Simulation summary

SiSn (P63mc), -2% biaxial strain in the (0001) plane by MS-PBEl => calculated band-gap energy 0.69 eV